Calculated properties

We ran r2SCAN on ordered MnGa₀.₂₅Al₀.₇₅ (Pmmm) and found that its shear modulus is 77.2 GPa, its elastic modulus (E) is 184 GPa, its Poisson ratio (ν) is 0.19, its mass density is 5.51 g/cm³, its bulk modulus is 96.6 GPa and its A^U is 1.2.
When FeSnSbO₆ (P4₂nm) is calculated with r²SCAN+U, the n(Fe 3d) per atom summed over filled states is 5.6, the normalized first moment of the occupied Fe 3d projected density of states about the VBM is -5.74 eV, the n(Sn 5s) per atom summed over filled states is 0.6, the normalized first moment of the occupied Sn 5s projected density of states about the VBM is -6.76 eV, the n(Sn 5p) per atom summed over filled states is 0.9 and the normalized first moment of the occupied Sn 5p projected density of states about the VBM is -4.21 eV.
We ran r2SCAN on GeIrSe (P2₁/c) and found that its DOS effective mass md* of the conduction band is 1.8 m_0, its effective density of states in the conduction band at 300 K is 6.2e+19 per cm³, its ΔE to next CB is 0.00 eV, its hole effective mass mp* is 0.43 m_0, its hole DOS mass mdh is 0.50 m_0 and its hole effective density of states (Nv) at 300 K is 8.8e+18 per cm³.
When Sc2CuAl (P4/mmm) is calculated with r2SCAN, the E_f is -0.4 eV atom⁻¹.
When TlNpTaO₆ (Imma) is calculated with r²SCAN shifted to the HSE06 gap, the refractive index along the a axis at 589 nm is 2.20, the n (E ∥ b, λ = 589 nm) is 2.22 and the c-axis refractive index at 589 nm is 2.20.
When TaVO₄ (Cmmm) is calculated with HSE06, the computed E_gap is 2.2 eV.
We ran r²SCAN+rVV10 on Ag₃AlSe₃ (P2₁/c) and found that its VB1–VB2 splitting is 0.00 eV.
We ran r2SCAN on Sc₂ZrNiCu₂Ga₃ (Amm2) and found that its principal EFG component Vzz at the Sc site is -1.57 ×10²¹ V/m², its ηQ(Sc) is 0.06, its magnitude of CQ(Sc) is 8.34 MHz, its highest ν_NQR(Sc) is 1.79 MHz, its principal EFG component Vzz at the Zr site is 2.59 ×10²¹ V/m² and its ηQ(Zr) is 0.61.
When Cs₂AgAt₅ (Fmmm) is calculated with r²SCAN+rVV10, the shortest Ag–At bond length is 2.74 Å, the nearest-neighbour At–At distance is 3.14 Å and the shortest Cs–At bond length is 3.96 Å.
We ran r2SCAN on Rb₆Hg₃F₁₄ (P3) and found that its onset of opposite-spin states below the top of the valence band is 0.01 eV and its conduction band edge splitting ΔEc between spin channels is 3.08 eV.
We ran r2SCAN on Mg₂Ag₃Au₂ (C2/m) and found that its Im ε_inter at ħω = 3 eV is 4.9 and its Im ε_inter at ħω = 5 eV is 3.7.
We ran r2SCAN on BaCu₂Zn₃ (Cmcm) and found that its unscreened Drude plasma frequency ħω_p is 3.95 eV, its unscreened plasma energy (minimum over polarisation directions) is 3.60 eV, its position of the lowest plasmon resonance is 10.54 eV, its plasmonic quality factor −ε1/ε2 at 633 nm is 0.74, its solar absorptance αs (opaque) is 32 % and its daylight transmittance of a 10 nm film is 35 %.
We ran r2SCAN on CsLa(SO₄)₂ (P2₁/c) and found that its n(Cs 5p) per atom summed over filled states is 6.0, its normalized first moment of the occupied Cs 5p projected density of states about the VBM is -5.16 eV, its n(La 5d) per atom summed over filled states is 1.1, its normalized first moment of the occupied La 5d projected density of states about the VBM is -3.61 eV, its n(La 4f) per atom summed over filled states is 0.2 and its normalized first moment of the occupied La 4f projected density of states about the VBM is -2.06 eV.
We ran r²SCAN shifted to the HSE06 gap on Cs₂PdPoO₆ (P3̄m1) and found that its index of refraction at 589 nm for light polarized perpendicular to the c-axis is 1.95 and its c-axis refractive index at 589 nm is 2.43.
When Y₄CNSe₂ (P2/m) is calculated with r2SCAN, the computed E_gap is 0.0 eV.
When BaCaWF₇ (P2₁/c) is calculated with r²SCAN+U, the unsigned on-site spin magnetic moment (W, w/ SOC) is 1.46 μB.